At the ωB97X-D3(BJ) level, gaseous Zr(NH2)4⁺ (doublet, cation of: tetraamidozirconium) shows a shortest Zr–N bond length (central atom to ligand) of 2.001 Å, a longest Zr–N distance from the central atom to a ligand of 2.278 Å, a smallest N–Zr–N valence angle of 94 deg and a maximum N-Zr-N angle of 117 deg.
At the ωB97X-D3(BJ) level, gaseous Zr(NH2)2(NMe2)2 (name: diamidobis(dimethylamido)zirconium) shows a shortest Zr–N bond length (central atom to ligand) of 2.039 Å, a longest Zr–N distance from the central atom to a ligand of 2.060 Å, a smallest N–Zr–N valence angle of 107 deg and a maximum N-Zr-N angle of 112 deg.